SevenNet-0 (machine-learned potential) run on Sb2Se3, neutral Se vacancy (site 2 of 3) in a sheet, 30-atom cell, Se-rich finished: defect formation energy = 0.85 eV
SevenNet-l3i5 (machine-learned potential) run on hexagonal Ni2Al5 [P63/mmc, hexagonal], neutral Al antisite on the Ni site (12-fold site), 28-atom host supercell, Ni-rich regime finished: defect formation energy = 2.61 eV
r2SCAN run on rhombohedral Ni3In2S2 [R-3m, rhombohedral], neutral In-site vacancy (6-fold site), 28-atom supercell, referenced to the pure elements (remark: doubtful) finished: defect formation energy = 1.54 eV
SCAN run on hexagonal WMoS4 [P-6m2, hexagonal], neutral W antisite on the Mo site, 24-atom supercell, referenced to the pure elements (remark: doubtful: it includes the strain energy of another functional's geometry) finished: defect formation energy = 0.31 eV
r2SCAN run on rhombohedral KLiTa2O6 [R3, rhombohedral], neutral O-site vacancy (4-fold site), 30-atom supercell, referenced to the pure elements finished: defect formation energy = 6.54 eV
r²SCAN+D4 run on triclinic In3GaP4 [P1, triclinic], neutral In-site vacancy (site 2 of 3), 32-atom supercell, referenced to the pure elements (remark: doubtful: it includes the strain energy of another functional's geometry) finished: defect formation energy = 4.72 eV
LDA run on triclinic GaSiGe2 [P1, triclinic], neutral Ga-site vacancy (next to 3 Ga, 4 Ge and 3 Si), 32-atom supercell, referenced to the pure elements (remark: doubtful) finished: defect formation energy = 0.82 eV
MACE-MPA-0 (machine-learned potential) run on trigonal Ge3Si [P3m1, trigonal], neutral Ge interstitial, 36-atom host supercell, Ge-rich regime finished: defect formation energy = 2.38 eV
r2SCAN run on orthorhombic YNiO3 perovskite, neutral Y-site vacancy, 40-atom supercell, referenced to the pure elements (remark: doubtful: it includes the strain energy of another functional's geometry) finished: defect formation energy = 12.79 eV
r2SCAN run on trigonal Sn4Ge7Si [P3m1, trigonal], neutral Ge antisite on the Sn site (site 1 of 4), 36-atom supercell, referenced to the pure elements finished: defect formation energy = -0.08 eV
PBE+D3 run on trigonal Li2ClBr [P3m1, trigonal], neutral Li interstitial, 36-atom supercell, referenced to the pure elements (remark: doubtful: it includes the strain energy of another functional's geometry) finished: defect formation energy = 1.84 eV
r2SCAN run on tetragonal ZrCuSiP [P4/nmm, tetragonal], neutral P interstitial, 32-atom supercell, referenced to the pure elements (remark: doubtful: it includes the strain energy of another functional's geometry) finished: defect formation energy = 3.90 eV
r2SCAN run on cubic Ge3N4 [I-43d, cubic], neutral Ge-site vacancy, 28-atom host supercell, N-rich regime (remark: doubtful: it includes the strain energy of another functional's geometry) finished: defect formation energy = 7.72 eV
MACE-MPA-0 (machine-learned potential) run on cubic NiP3 [Im-3, cubic], neutral P interstitial, 32-atom host supercell, Ni-rich regime finished: defect formation energy = 1.96 eV
PBEsol run on zinc-blende SiGe [F-43m], neutral F interstitial, 32-atom cell, Si-rich finished: defect formation energy = -1.37 eV
SCAN run on β-Si3N4 [P63/m], neutral N interstitial, 28-atom cell, Si-rich (remark: doubtful: it includes the strain energy of another functional's geometry) finished: defect formation energy = 7.72 eV
revPBE run on orthorhombic IrCoNiSi6 [Imm2, orthorhombic], neutral Co interstitial, 36-atom supercell, referenced to the pure elements (remark: doubtful: it includes the strain energy of another functional's geometry) finished: defect formation energy = 0.10 eV
MACE-MPA-0+D3(BJ) (machine-learned potential) run on rhombohedral Ga2CS [R3m, rhombohedral], neutral Ga-site vacancy (4-fold site), 28-atom supercell, referenced to the pure elements finished: defect formation energy = 1.49 eV
r2SCAN run on cubic Na3Bi, neutral Na-site vacancy (next to 4 Bi and 4 Na), 32-atom host supercell, Bi-rich regime finished: defect formation energy = 0.05 eV
PBE run on cubic Na3LiI4 [P-43m, cubic], neutral Li-site vacancy, 32-atom supercell, referenced to the pure elements finished: defect formation energy = 3.68 eV
optB88-vdW run on monoclinic NbW2CN2 [C2, monoclinic], neutral N interstitial, 24-atom supercell, referenced to the pure elements (remark: doubtful: it includes the strain energy of another functional's geometry) finished: defect formation energy = 5.05 eV
PBEsol run on monoclinic Ge2Si5 [Cm, monoclinic], neutral Ge-site vacancy (site 4 of 4), 42-atom host supercell, Si-rich regime finished: defect formation energy = 3.19 eV
PBEsol run on MgZnO2 [P-4m2], neutral O vacancy, 32-atom cell, from the pure elements finished: defect formation energy = 4.83 eV
r2SCAN run on trigonal Al2NP [P3m1, trigonal], neutral P-site vacancy, 36-atom supercell, -2% in-plane biaxial strain, (0001)-oriented in the ordered crystal's frame, pure-element reservoirs (remark: doubtful: it includes the strain energy of another functional's geometry) finished: defect formation energy = 0.96 eV
LDA run on NbWSe4 [P-6m2], neutral W vacancy, 24-atom cell, from the pure elements (remark: doubtful: it includes the strain energy of another functional's geometry) finished: defect formation energy = 4.67 eV
PBEsol run on orthorhombic MgAl2S4 [Pnma, orthorhombic], neutral Al antisite on the Mg site, 28-atom supercell, referenced to the pure elements finished: defect formation energy = 2.30 eV
MACE-MPA-0 (machine-learned potential) run on orthorhombic SnGeHf2O8 [Cmm2, orthorhombic], neutral O-site vacancy (site 3 of 4), 24-atom supercell, referenced to the pure elements finished: defect formation energy = 4.17 eV
PBE run on triclinic Mg2CdZnTe4 [P1, triclinic], neutral Zn-site vacancy (site 1 of 2), 32-atom supercell, referenced to the pure elements finished: defect formation energy = 2.67 eV
SevenNet-0 (machine-learned potential) run on zinc-blende InSb [F-43m, cubic], neutral Sb-site vacancy, 32-atom host supercell, Sb-rich regime finished: defect formation energy = 1.43 eV
PET-OMat-S (machine-learned potential) run on monoclinic Mg2SSe [Cm, monoclinic], neutral Se-site vacancy (site 2 of 3), 36-atom supercell, referenced to the pure elements finished: defect formation energy = 3.87 eV
PBEsol run on trigonal In2GaAlN4 [P3m1, trigonal], neutral Al antisite on the Ga site, 32-atom supercell, referenced to the pure elements (remark: doubtful: it includes the strain energy of another functional's geometry) finished: defect formation energy = -1.59 eV
SevenNet-0 (machine-learned potential) run on Zn2SSe [R3m], neutral Se vacancy, 28-atom cell, from the pure elements finished: defect formation energy = 3.47 eV